DFT results

r²SCAN predicts that an O atom (bonded to 2 Ga and 1 Zn; 3.71 Å from the defect) at interstitial H (charge +1; as a hydroxyl; nearest metals Ga at 2.4 Å, In at 2.7 Å, Ga at 3.3 Å, Zn at 3.5 Å and Ga at 3.7 Å) in amorphous InGaZnO4 of low density (4.75 g/cm³) (remark: not checked against measurements; a learned potential made the glass; without the cell's charged background, about 0.2 eV higher per unit of positive charge; with the core hole its sign may differ) has an initial-state contribution to the O 1s binding energy shift from the average over O atoms in the defect-free film of 0.62 eV and an initial-state contribution to the O 1s binding energy shift, referenced to the same atom with no defect present of 0.15 eV.